r²SCAN gives a two-dimensional NbOBr₂ monolayer with the NbOI₂-type lattice (+2% uniaxial strain along the halogen-bridged axis, other axis clamped, relaxed from a polar start) (remark: not checked against measurements) a vacuum-aligned VBM (upper-side vacuum) of -5.905 eV and an E_CBM w.r.t. the vacuum above the top surface of -4.846 eV.
RPBE predicts that Ti diffusion along the symmetrical [11̄0] tilt boundary (Σ = 3, (111) boundary plane) in face-centred cubic Cu (remark: the same calculation in r2SCAN missed its lab check) has an activation energy for migration of the Ti–vacancy pair on Cu sites along [11̄0] of 0.62 eV and an activation energy for migration of the Ti–vacancy pair on Cu sites along [112̄] of 0.62 eV.